- product complex for the gas-phase ligand-exchange reaction GaF3 + AlCl3 → GaClF2 + AlCl2F, singlet: ωB97X-D3(BJ) Al-F distance (bond that the reaction forms) 1.80 Å, Al-F Mayer bond order (bond that the reaction forms) 0.66
- product complex for the gas-phase ligand-exchange reaction TiF4 + Al(CH3)2Cl → TiClF3 + Al(CH3)2F, singlet: ωB97X-D3(BJ) Al-F distance (bond that the reaction forms) 1.83 Å, Al-F Mayer bond order (bond that the reaction forms) 0.55
- gaseous AlFI2⁺, doublet, cation of: fluorodiiodoaluminium: ωB97X-D3(BJ) Al-F distance 1.611 Å, Al-I distance (center to ligand) 2.447 Å, smallest F-Al-I angle 137 degrees, largest F-Al-I angle 138 degrees, I-Al-I angle 85 degrees
- reactant complex (RC) for the ligand-exchange reaction RhF6 + Al(CH3)2Cl → RhClF5 + Al(CH3)2F in the gas phase, quartet: ωB97X-D3(BJ) Al-F distance (bond that the reaction forms) 1.85 Å, Al-F Mayer bond order (bond that the reaction forms) 0.54